Calculated properties

Q: What does TASK give for an O vacancy whose neighbors include 2 N in place of 2 O, near the interface of a-ZrO2 on a-Al2O3 (z = 0.1 Å into amorphous Al2O3, with z = 0 at interface 1) (remark: one site in one model; a metastable level in HSE06; involves a charge at which two N have bonded as N2 or its anion; a nearby site is lower; a lower state of another sort isn't counted; includes a wider rearrangement of the stack; the same calculation in HSE06 missed its lab check)?
A: The (+5/+4) charge transition level above the a-ZrO2 VBM is 1.79 eV.

Task: estimate the r2SCAN meta-GGA result for missing O atom near the interface of amorphous ZrO2 with amorphous SiO2 (interface 2, depth 2.7 Å into a-SiO2, 2 silicon neighbors) (remark: one site in one model; a metastable level in HSE06; not converged with the cell's size; the same calculation in HSE06 missed its lab check).
Answer: (+2/+1) charge transition level above the a-ZrO2 VBM 2.66 eV and (+1/0) charge transition level above the a-ZrO2 VBM 1.65 eV